Calculated properties

DFT (LDA) gives PdFeB₂ in Amm2 a volume of 8.8 Å³/atom.